| crystal | space group | case | method | remark | computed energy band gap [eV] |
|---|---|---|---|---|---|
| BeHgZnS3 | Imm2 | +1.5% biaxial strain in the (100) plane | ωB97X | - | 7.00 |
| Pb4MgSe4Te | #44 | lattice parameters set to Hg4MgSe4Te values | HSE06 hybrid DFT | doubtful | 0.26 |